Computed values

## AlZnON (space group Pca21), absolute temperature 600 K
r2SCAN results
cubic forces at classical thermal displacements percent of harmonic: 22
four phonon percent of heat carrying phonons scattering: 13
tunnelling percent of conductivity: 5

## InRbP2O7 (space group P21/c)
r2SCAN results
rms displacement along one axis at 0 K (Rb): 0.053 Å
rms displacement along one axis at 0 K (In): 0.034 Å
rms displacement along one axis at 0 K (P): 0.042 Å
rms displacement along one axis at 0 K (O): 0.063 Å